triclinic K₄PbO₃ [P-1], metal: K by r2SCAN meta-GGA -> reduction potential vs. K 0.10 V, first-step K uptake capacity 195 mAh/g, oxidation potential vs. K metal 1.01 V, K capacity of the first oxidation step 43 mAh/g
K3Ti2F9 [C2], metal: K by r²SCAN+U -> reduction potential vs. K 1.13 V, first-step K uptake capacity 49 mAh/g, oxidation potential vs. K metal 2.24 V, K capacity of the first oxidation step 49 mAh/g